Computed values

Calculations on a neutral Cu vacancy in a sheet of CuAlTe2 (36-atom cell, from the pure elements) with r2SCAN+D3(BJ) yield an E_f of 0.08 eV.
With DFT-PBEsol, we obtain for V substituting for Y in ThSi2-type YSi2 (I41/amd) (1 in 10) a length of lattice vector a of 3.856 Å, a c of 14.85 Å, an average distance from the dopant site to its 12 nearest neighbors of 2.974 Å and a relative change in mean atomic volume of -1.730 %.
With DFT-r2SCAN, we obtain for zirconium incorporated on the hafnium sublattice in HfCu₄Zn (F4̄3m) (1 in 4) a DOS near EF (about ±0.4 eV) of 0.281 states/eV per atom.
Calculations on the (001) facet of BaPdZn₂ (Cmcm) (11.3 Å film) with DFT-PBEsol yield a work function of 3.51 eV.
With vdW-DF2, we obtain for chlorine incorporated on the sulfur sublattice (3-fold site) in a sheet of ZrS₃ (4.17% Cl) (remark: doubtful) a cell spin magnetic moment of 0.333 Bohr magnetons and a maximum atom-resolved spin moment of 0.133 Bohr magnetons.
With HSE12s, we obtain for the (110) surface of pyrite-type PbO2 (Pa-3) (3.8 Å film) a calculated Eg (direct) of 2.061 eV.
Calculations on the (112̄0) facet of Hf₂VCN₂ (P3m1) (9.4 Å film) with SG4 yield a DOS near EF (about ±0.2 eV) of 0.393 states/eV per atom.
With DFT-PBEsol, we obtain for the (001) facet of Ta₂W₃ (P4/mmm) (8.0 Å film) a specific surface energy of 4.54 J/m².